first transition state in the aqueous cleavage of the Ge-N bond of Ge(OH)3-NHGe(OH)3 (a cluster model of the oxidised surface of a nitride of Ge) by HF2⁻, 3 further explicit waters, etchant at 1 mol/L, associative path; at this point: Ge-F forms
functional: B3LYP-D4/C-PCM
interatomic distance r(Ge-N) for the bond to the departing group: 1.810 angstrom
imaginary-mode frequency νi (magnitude): 106 cm⁻¹
internuclear distance of the nascent Ge–F bond: 2.460 angstrom
bond angle between the attacking and departing groups: 79 degrees

fourth transition state in the aqueous cleavage of the Ge-N bond of Ge(OH)3-NHGeH3 (a cluster model of germanium oxynitride) by F⁻, 3 further explicit waters, etchant at 1 mol/L, associative path; at this point: Ge-N breaks
functional: B3LYP-D4/C-PCM
interatomic distance r(Ge-N) for the bond to the departing group: 2.904 angstrom
imaginary-mode frequency νi (magnitude): 85 cm⁻¹

gaseous Ge(NMe2)4, name: tetrakis(dimethylamino)germane
functional: ωB97X-D3(BJ)
r(Ge-N) (center to ligand): 1.833 angstrom
smallest N–Ge–N bond angle: 106 degrees
max. bond angle N-Ge-N: 117 degrees

intermediate in the aqueous cleavage of the Ge-N bond of Ge(OH)3-NHGe(OH)3 (a cluster model of the oxidised surface of a nitride of Ge) by HCl, 3 further explicit waters, etchant at 1 mol/L, its parts already together, associative path; at this point: adduct
functional: B3LYP-D4/C-PCM
interatomic distance r(Ge-N) for the bond to the departing group: 2.038 angstrom
new Ge–Cl bond length: 2.354 angstrom
angle of the new bond relative to the bond to the leaving group: 179 degrees